According to WC, monoclinic MgZn3Se4 in #6 has a theoretical direct gap E_g,dir of 1.356 eV. According to HSE, hexagonal ScTi2B6 in #191 (on the lattice of ScV2B6) has a theoretical band gap E_g of 0.0 eV.